Simulation summary

formula  space group  case  method  remark  result
uncovered (110) face of tungsten  -  C atom (in C5MoO5; bonded to O and Mo, and to 3 W of the surface; C-O 1.39 Å, C-Mo 2.22 Å, C-surface W 2.12 to 2.23 Å) of the adsorbed product of the step Mo(CO)6 → Mo(CO)5* + CO*, adsorbed at a surface density of 0.88 × 10¹⁴ per cm²  r2SCAN on r2SCAN+rVV10 geometries  the product may have lower forms  Bader charge of C (ground state) -0.41 e; Bader charge of C (with the core hole, counting its charge) -0.84 e; adsorbate's gain of Bader electrons with the core hole (which overstates the charge transfer) 1.07
decomposition of chemisorbed or physisorbed CH4 to surface-bound CH3 and H on Ni/Si-terminated NiSi(111)  -  -  RPBE//rev-vdW-DF2  not checked against measurements  reaction energy (each species adsorbed separately) -0.73 eV
He + Au system (two neutral atoms in free space)  -  lowest-energy state found, with respect to the isolated atoms  scalar-relativistic PBE0  not checked against measurements  interaction energy (0.8 Å apart) 51.98 eV; interaction energy (0.9 Å apart) 31.84 eV; interaction energy (1 Å apart) 19.68 eV; interaction energy (1.1 Å apart) 12.26 eV; interaction energy (1.2 Å apart) 7.733 eV; interaction energy (1.3 Å apart) 4.972 eV
non-crystalline HfO2 with 6.7 surface OH groups per square nanometer  -  reaction OH* + tBuCOOH → O2CtBu* + H2O (tBuCOOH = pivalic acid), A = 1.19 nm², P = 10 Pa  transition-state theory on rev-vdW-DF2//r2SCAN+rVV10  not checked against measurements; an upper limit; one patch of a glass that a learned potential made; other bonds change too; with estimated vibrations  Arrhenius activation energy of desorption of the gaseous product (250 °C) 0.98 eV; log10 of the rate constant of desorption of the gaseous product in s⁻¹ (250 °C) 6.6
the aqueous equilibrium [Ge(OH)4] + C6H8O7 ⇌ [Ge(C6H6O7)(OH)2(H2O)2]  -  ligand, in any protonation state: citrate  ωB97M-V/SMD//B3LYP-D4 with 12 explicit outer waters  not checked against measurements, and ωB97M-V/SMD's mean absolute error on binding constants is 1.8 log units  log10 of the equilibrium constant at 25 °C 2.4; standard Gibbs energy of reaction at 25 °C -13.7 kJ/mol
dissociation step Al(N(CH3)2)3Br(ad) → Al(N(CH3)2)3(ad) + Br(ad) on the Al/Sc-terminated Al3Sc(111) slab  -  -  rev-vdW-DF2  this method missed its lab check  activation barrier from the adsorbed reactant 0.56 eV
cubic C  Fd-3m  substitutional Cd dopant (CdC), +1 charge state with 3 unpaired e⁻, excluding scattering by free carriers  r2SCAN + T-matrix and Boltzmann transport  this method missed its lab check on dopants that give free carriers; leaves out scattering by the defect's spin or reorientation  threshold defect concentration (lowering the lattice thermal conductivity at 300 K by 10%) 1.5e+18 cm⁻³; threshold defect concentration (lowering the lattice thermal conductivity at 300 K by 50%) 2e+19 cm⁻³
clean (110) facet of Mo  -  MoO2Cl2 adsorbed on a full inhibitor layer of benzaldehyde (bound by benzaldehyde → C7H5O* + ½ H2; 2.0 per nm²), less one molecule per cell,, slab cell with a surface area of 1.54 nm²  rev-vdW-DF2//r2SCAN+rVV10  not checked against measurements  molecular adsorption energy (negative if bound) -4.43 eV
CH3NC/γ-TiAl(110) (Al-terminated)  -  -  rev-vdW-DF2  this method missed its lab check  formation energy (against CH4(g), NH3(g) and H2(g)) 1.84 eV
InP  F-43m  ordered alloy with C on 1 of 8 In sites, neutral In7CP8 cell of symmetry F-43m, in shear on (111) along [11-2], other stresses relaxed  r2SCAN  -  volume change (at 1.4% shear strain) 0.0 %; volume change (at 3.5% shear strain) 0.0 %; volume change (at 7% shear strain) -0.2 %; volume change (at 10.5% shear strain) -0.5 %; volume change (at 14% shear strain) -0.9 %; volume change (at 17.5% shear strain) -1.4 %
vitreous CaMgSi2O6  -  reaction Mg-O + H2O → Mg-OH + H-O of one molecule with one Mg-O bond, at one 2.02 Å bond picked for a low transition state and for a low product, with the attacked Mg bonded to 5 O, and the leaving O to 1 Si, 1 Mg and 1 Ca at angles of 88° and 118° to the bond  r2SCAN+rVV10  not checked against measurements; a learned potential made the glass; other bonds change too; the search is unsure in glasses with a metal; includes a lasting rearrangement of the glass  energy of the molecule beside the bond before it reacts (relative to the free gas and the empty glass) -1.28 eV
dissociation of H from adsorbed SiHOC(CF3)(CHC(CF3)(O)), leaving SiOC(CF3)(CHC(CF3)(O))* with H* also adsorbed, at Ru(0001)  -  -  harmonic transition-state theory on rev-vdW-DF2  this method missed its lab check on barriers  log10 of the forward rate constant in s⁻¹ (200 °C) 12.6; log10 of the forward rate constant in s⁻¹ (300 °C) 12.7; log10 of the forward rate constant in s⁻¹ (400 °C) 12.8; log10 of the backward rate constant in s⁻¹ (300 °C, per site at unit coverages) 9.7
tetragonal TiAl3  I4/mmm  Cl_{i} diffusion, at the highest saddle for diffusion within the (001) plane, Cl next to 5 Al and 2 Ti, host Al displaced off the lattice sites  r2SCAN  -  Bader charge of Cl -1.45 e; Bader volume of Cl 18.6 Å³
hydroxylated α-Al2O3(0001) slab carrying 15.3 bridging OH groups per square nanometer of surface  -  surface O atom (bonded to H and Al, and to B of the adsorbate; donating 2 H bonds to O; 0.5 Å above the adsorbate-free surface's top heavy atom) beside intact adsorbed BCl3, adsorbed at a surface density of 0.73 × 10¹⁴ per cm²  r2SCAN on r2SCAN+rVV10 geometries  a bond of the surface opens  Bader charge of O (ground state) -1.54 e; Bader charge of O (with the core hole, counting its charge) -0.94 e
reaction Rh(acac)(cod)* + O* → Rh(cyclo[CCH2CH2CHCHCH2CH2CH])(acac)* + OH* on Rh(211)  -  acac: acetylacetonate, cod: 1,5-cyclooctadiene  optB88-vdW//rev-vdW-DF2  the same calculation in rev-vdW-DF2 missed its lab check  activation barrier from the separately adsorbed reactants 1.10 eV
bare TiN(100) surface  -  Si atom (bonded to 3 H and N; one of 2 alike) of intact adsorbed trisilylamine, adsorbed at a surface density of 0.86 × 10¹⁴ per cm²  PBEsol ΔSCF on r2SCAN+rVV10 geometries  its lab check passed, but had no case like this; at best metastable, as a reacted form is lower  core-level Si 2p3/2 binding energy (from the Fermi level, calibrated to one measured line) 101.98 eV
metal-insulator-metal stack of monoclinic (010) HfO2 with (001) TiN electrodes and an additional oxygen dose of 7.5 × 10¹⁴ atoms/cm²  -  O atom (bonded to 1 Si at 1.73 Å and 3 Hf at 2.26 to 2.27 Å; bonded to the added Si; 4.4 Å into the monoclinic HfO2(010) from the electrode's outer plane) at Si on Hf's site (3.4 Å into the monoclinic HfO2(010) from the electrode's outer plane) in a stack  LAK ΔSCF on r2SCAN geometries  atoms' shifts narrowly missed their lab check; one small model of the interface  core-level O 1s binding-energy shift (relative to the same atom without the defect) 1.25 eV
a-SiCN:H with 21 at.% H (modeled as Si46N32C26H28)  -  one Ar atom, at the bottleneck of one simulation cell, in a ring of 8 Si, 4 C and 4 N atoms, centered 1.57 Å from the nearest atom of the unperturbed glass, shortest contact Ar–H 2.12 Å  PBE0-D3(BJ) on r2SCAN+rVV10 geometries  not checked against measurements; the glass is a bond-switching model  barrier to permeation (highest point of the easiest path through the glass, relative to the free gas) 1.84 eV; barrier to diffusion (highest point of the easiest path through the glass, relative to the lowest site) 2.11 eV
MFM capacitor at V = 0 (film: Pca21 Hf0.5Zr0.5O2 (111), both electrodes: Ru (0001))  -  tFE = 6 cation layers, ordered cations, hcp-Ru strained to the FE lattice, abrupt monodomain model, P vs. cubic fluorite, 1/2 extra H per outermost cation at the FE/top electrode interface, Pup state  RPBE on r2SCAN+rVV10 geometries  not checked against measurements  shift of the top interface's electron barrier from the stoichiometric interface's -0.08 eV
perovskite LaLuO3  -  (001) film at +1% biaxial strain, space group P21/m  r2SCAN+rVV10  not checked against measurements  effective coordination number of Lu 6; largest displacement of Lu from its ideal site 0.00 Å; largest displacement of O from its ideal site 0.73 Å
a-In–Ga–Zn–O with cation ratio In:Ga:Zn = 5:1:3  -  O atom (bonded to 3 In at 2.08 to 2.14 Å), non-defective cell, melt-quench realization 4  LAK on r2SCAN geometries  such values missed their lab check; a learned potential made the glass; the sign means little, as η is near 1  quadrupole coupling C_Q of ¹⁷O -4.54 MHz
amorphous In-Ga mixed oxide with a molar In-to-Ga ratio of 1:5  -  In atom (with a share of the trapped electrons; neighbours O at 2.10, 2.10, 2.37 and 2.57 Å; nearest metal In at 2.84 Å; 3.3 Å from the defect) at interstitial H (charge -1; as a hydroxyl; nearest metals Ga at 2.6 Å, Ga at 2.6 Å, In at 2.8 Å, Ga at 3.1 Å and Ga at 3.1 Å)  r2SCAN  a learned potential made the glass; metals trap two of the electrons, and in HSE06 such forms are almost never as stable as charge +1  gain of s electrons in the atom's sphere (relative to the same atom without the defect) 0.15
amorphous Ga-Zn mixed oxide with a molar Ga-to-Zn ratio of 5:1  -  O atom (bonded to 2 Ga and 2 Zn; 3.20 Å from the defect) at an O vacancy holding two H (charge +2; as one H on metal and a hydroxyl; the missing O was bonded to 2 Ga and 2 Zn; nearest metals Ga at 1.8 Å, Zn at 2.2 Å, Ga at 2.3 Å, Zn at 2.5 Å and Ga at 3.2 Å)  LAK on r2SCAN geometries  such values missed their lab check; a learned potential made the glass  quadrupole coupling C_Q of ¹⁷O -2.65 MHz
the aqueous equilibrium [WO3(OH)]⁻ + C3H4O4 ⇌ [WO2(C3H2O4)(OH)(H2O)]⁻  -  ligand, in any protonation state: malonate  r2SCAN-D4/SMD//B3LYP-D4 with no outer waters  not checked against measurements, and ωB97M-V/SMD's mean absolute error on binding constants is 8.1 log units  log10 of the equilibrium constant at 25 °C 5.1